{"compound": "Sr2AlNbO6", "space_group": "Fm-3m", "method": "DFT-r2SCAN", "electron band mass [m₀]": 1.20}
{"compound": "CaRh3O6", "space_group": "P21/m", "method": "DFT-r2SCAN", "electron band mass [m₀]": 15.00}
{"compound": "Cs2RbAu3Bi2", "space_group": "R-3m", "method": "r2SCAN+rVV10", "electron band mass [m₀]": 0.43}
{"compound": "C3H7MnNO6", "space_group": "Pna21", "method": "r2SCAN+U+rVV10", "electron band mass [m₀]": 7.00}
{"compound": "K2HgTiS4", "space_group": "I-4", "method": "r2SCAN+rVV10", "electron band mass [m₀]": 0.75}
{"compound": "PaIO6", "space_group": "R-3", "method": "DFT-r2SCAN", "electron band mass [m₀]": 3.00}
{"compound": "Rb2TiSb2", "space_group": "Ibam", "method": "r2SCAN+rVV10", "electron band mass [m₀]": 3.00}
{"compound": "Mg2HfVO6", "space_group": "P1", "method": "r2SCAN+U", "electron band mass [m₀]": 5.80}
{"compound": "CsBiSeS", "space_group": "R3m", "method": "r2SCAN+rVV10", "electron band mass [m₀]": 0.24}
{"compound": "KNaPrNbO5", "space_group": "P4/nmm", "method": "DFT-r2SCAN", "electron band mass [m₀]": 0.88}
{"compound": "BiThNTe2", "space_group": "P4/nmm", "method": "r2SCAN+rVV10", "electron band mass [m₀]": 0.19}
{"compound": "AgC2N3", "space_group": "Pnma", "method": "r2SCAN+rVV10", "electron band mass [m₀]": 0.77}
{"compound": "K3Na2InO4", "space_group": "P21/c", "method": "DFT-r2SCAN", "electron band mass [m₀]": 0.42}
{"compound": "Cs5InCl6", "space_group": "C2/m", "method": "r2SCAN+rVV10", "electron band mass [m₀]": 1.90}
{"compound": "KGeH2", "space_group": "P1", "method": "DFT-r2SCAN", "electron band mass [m₀]": 0.46}
{"compound": "Cs2KRuO4", "space_group": "I-4", "method": "DFT-r2SCAN", "electron band mass [m₀]": 19.00}
{"compound": "C12H13NO4S", "space_group": "P-1", "method": "r2SCAN+rVV10", "electron band mass [m₀]": 4.20}
{"compound": "LiAg2PaS4", "space_group": "P2/m", "method": "DFT-r2SCAN", "electron band mass [m₀]": 5.10}
{"compound": "Cs3Tl3CdCl8", "space_group": "R-3m", "method": "r2SCAN+rVV10", "electron band mass [m₀]": 0.75}
{"compound": "C34H26", "space_group": "P-1", "method": "r2SCAN+rVV10", "electron band mass [m₀]": 2.70}
{"compound": "RbAg2Cl3", "space_group": "Immm", "method": "r2SCAN+rVV10", "electron band mass [m₀]": 0.38}
{"compound": "Rb3NaTh3S8", "space_group": "R-3m", "method": "r2SCAN+rVV10", "electron band mass [m₀]": 1.30}
{"compound": "SrPb2MnBr8", "space_group": "P2/m", "method": "r2SCAN+U+rVV10", "electron band mass [m₀]": 1.20}
{"compound": "Na2BaMg(PO4)2", "space_group": "P-3m1", "method": "DFT-r2SCAN", "electron band mass [m₀]": 0.48}